Cs2PtSn2 (Cmmm) by r²SCAN+rVV10 → E_f -0.37 eV/atom
KCu2VS4 (Ama2) by r²SCAN → E_f -0.97 eV/atom
Ho3Rh2Ge3 (Cmcm) by r²SCAN+rVV10 → E_f -1.06 eV/atom
PbI2 (P21/m) by r²SCAN+rVV10 → E_f -0.71 eV/atom; vs experiment: PbI2 (trigonal, P-3m1): formation enthalpy -0.6063 eV/atom (298 K)